Sr2Ca3Au4 (P2_1/c, no. 14); r2SCAN; average partial charge on strontium by Bader partitioning: 1.35 e; average partial charge on calcium by Bader partitioning: 1.35 e; average partial charge on gold by Bader partitioning: -1.69 e
SmCu2Ge2 (I4/mmm, no. 139); r2SCAN; average partial charge on samarium by Bader partitioning: 1.56 e; average partial charge on copper by Bader partitioning: -0.16 e; average partial charge on germanium by Bader partitioning: -0.62 e
La2MgPt3P4 (P-4m2, no. 115); r2SCAN; average partial charge on lanthanum by Bader partitioning: 1.64 e; average partial charge on magnesium by Bader partitioning: 1.63 e; average partial charge on platinum by Bader partitioning: -0.78 e; average partial charge on phosphorus by Bader partitioning: -0.65 e
Cs2CeGe2O6 (R-3m, no. 166); r²SCAN+U; average partial charge on cesium by Bader partitioning: 0.85 e; average partial charge on cerium by Bader partitioning: 2.48 e; average partial charge on germanium by Bader partitioning: 1.80 e; average partial charge on oxygen by Bader partitioning: -1.30 e
Sr2N2F (C2/c, no. 15); r2SCAN; average partial charge on strontium by Bader partitioning: 1.49 e; average partial charge on nitrogen by Bader partitioning: -1.04 e; average partial charge on fluorine by Bader partitioning: -0.90 e
Sc5HfGa3 (P63/mcm); r2SCAN; average partial charge on scandium by Bader partitioning: 1.25 e; average partial charge on hafnium by Bader partitioning: 0.50 e; average partial charge on gallium by Bader partitioning: -2.25 e
Y4AuTeS2 (P2/m, no. 10); r2SCAN; average partial charge on yttrium by Bader partitioning: 1.73 e; average partial charge on gold by Bader partitioning: -2.02 e; average partial charge on tellurium by Bader partitioning: -1.51 e; average partial charge on sulfur by Bader partitioning: -1.69 e
tin (Sn) (I4/m, no. 87); r2SCAN; average partial charge on tin by Bader partitioning: 0.00 e